Q: What does r2SCAN give for a neutral vacant gallium site (Va_{Ga}) in Ho2IrGa3 (#8) (Ga-rich regime)?
A: The formation energy is 1.66 eV.

Q: What does HSE06 give for a neutral Se vacancy in Mg4ZnSe5 (P21) (Se-rich)?
A: The formation energy is 4.12 eV.

Task: estimate the r2SCAN result for a neutral vacant mercury site (Va_{Hg}) in Hg3SeS2 (#5) (Hg-rich regime).
Answer: formation energy 1.75 eV

Task: estimate the r2SCAN result for a neutral vacant carbon site (Va_{C}) in TiTaC2 (#166) (C-rich regime).
Answer: formation energy 0.73 eV

Task: estimate the r2SCAN result for a neutral vacant niobium site (Va_{Nb}) in NbPt6Cd (#123) (Nb-rich regime).
Answer: formation energy 4.01 eV

Task: estimate the r2SCAN+rVV10 result for a neutral vacant iodine site (Va_{I}) in Tl4HgI6 (#128) (I-rich regime).
Answer: formation energy 1.73 eV

Task: estimate the r2SCAN result for a neutral N vacancy in Hf3C2N (P-3m1) (N-rich).
Answer: formation energy 3.56 eV

Task: estimate the r2SCAN result for a neutral vacant nitrogen site (Va_{N}) in ZnTi4N3 (#194) (N-rich regime).
Answer: formation energy 3.34 eV